According to PET-MAD-S 1.6 (machine-learned potential), tetragonal Y$_4$P$_2$Se$_2$S (P$\bar{4}$2m) has a transverse speed of sound in a polycrystal of 1.640 km/s and an elastic Debye temperature of 176.0 K. According to PET-OMAD-S (machine-learned potential), triclinic HgZnSnSeS$_3$ (P1) has a transverse speed of sound in a polycrystal of 1.786 km/s and an elastic Debye temperature of 203.6 K. According to PET-MAD-S 1.6 (machine-learned potential), Ca2Mg4AsN3 (Cm) has a transverse speed of sound in a polycrystal of 4.033 km/s and an elastic Debye temperature of 533.4 K. According to GGA-PBEsol, monoclinic Cd$_4$Se$_2$STe (Pm) has a transverse speed of sound in a polycrystal of 1.673 km/s and an elastic Debye temperature of 183.8 K. According to GGA-PBEsol, monoclinic Sn$_3$SiO$_8$ (P2) has a transverse speed of sound in a polycrystal of 3.811 km/s and an elastic Debye temperature of 573.6 K. At the PBE+D3(BJ) level, orthorhombic Al$_4$Sb$_3$Bi (Pmm2) shows a transverse speed of sound in a polycrystal of 2.473 km/s and an elastic Debye temperature of 263.9 K. At the SevenNet-0+D3(BJ) (machine-learned potential) level, monoclinic copper silver indium sulfide (Cu$_3$AgIn$_4$S$_8$) (C2) shows a transverse speed of sound in a polycrystal of 1.704 km/s and an elastic Debye temperature of 205.9 K. At the LDA level, CuAu-ordered InGaP$_2$ shows a transverse speed of sound in a polycrystal of 3.043 km/s and an elastic Debye temperature of 358.8 K. At the PET-MAD-S 1.6 (machine-learned potential) level, rhombohedral barium strontium silicide (Ba$_3$SrSi$_8$) (R32) shows a transverse speed of sound in a polycrystal of 2.789 km/s and an elastic Debye temperature of 316.2 K. At the GGA-PBEsol level, cubic scandium gold tin germanide (Sc$_4$Au$_4$Sn$_3$Ge) (P$\bar{4}$3m) shows a transverse speed of sound in a polycrystal of 2.328 km/s and an elastic Debye temperature of 278.3 K. At the GGA-PBEsol level, tetragonal Ta$_4$N$_4$SeS$_3$ (I4mm) shows a transverse speed of sound in a polycrystal of 2.611 km/s and an elastic Debye temperature of 373.5 K. At the EAM (force field) level, Ni2PtFe3 (C2/m) shows a transverse speed of sound in a polycrystal of 1.952 km/s and an elastic Debye temperature of 291.9 K.